DFT results

* In9Mg2Sr3 (space group C2/m), neutral vacant magnesium site (Va_Mg), calculated in a cell of 28 atoms: GGA-PBEsol density of states within about 0.4 eV of the Fermi energy 0.392 states/eV per atom
* N2Zr5 (space group P-1), neutral vacant zirconium site (Va_Zr) (site 1 of 3), calculated in a cell of 28 atoms: GGA-PBEsol density of states within about 0.4 eV of the Fermi energy 0.792 states/eV per atom
* O2RbYb (space group R-3m), sulfur replacing oxygen (S_O), substitution level 1/14: r²SCAN density of states within about 0.4 eV of the Fermi energy 2.208 states/eV per atom
* Cu2MgZn10 (space group P-1): BEEF-vdW density of states within about 0.4 eV of the Fermi energy 0.277 states/eV per atom
* As2NbSi2Zr (space group P4mm), neutral vacant niobium site (Va_Nb), calculated in a cell of 24 atoms: MS-B86bl density of states within about 0.4 eV of the Fermi energy 0.321 states/eV per atom
* Cu2InPd (space group P4/mmm): rev-vdW-DF2 density of states within about 0.4 eV of the Fermi energy 0.358 states/eV per atom
* AlC2InV4 (space group P-6m2), silicon replacing indium (Si_In), substitution level 1/4: HSEsol density of states within about 0.4 eV of the Fermi energy 0.400 states/eV per atom
* MgZr5In6 (space group P-1), Hf substituting for Zr (next to 8 In, 1 Mg and 3 Zr), 1 in 10: r2SCAN+SOC density of states within about 0.4 eV of the Fermi energy 0.543 states/eV per atom
* BiNi6Sn7 (space group Pm), gallium replacing tin (Ga_Sn) (site 5 of 7), substitution level 1/14: HSE12 density of states within about 0.4 eV of the Fermi energy 0.287 states/eV per atom
* MoNbAs3 (space group C2/m), Ge substituting for As (next to 3 Mo and 1 Nb), 1 in 18: rev-vdW-DF2 density of states within about 0.4 eV of the Fermi energy 0.480 states/eV per atom
* Mg7Sb (space group P-6m2), neutral vacant magnesium site (Va_Mg) (site 3 of 3), calculated in a cell of 48 atoms: r²SCAN (remark: doubtful) density of states within about 0.4 eV of the Fermi energy 0.393 states/eV per atom
* ZrNb4VN6 (space group R3), neutral Nb-on-Zr antisite, 48-atom cell: r2SCAN+SOC density of states within about 0.4 eV of the Fermi energy 0.302 states/eV per atom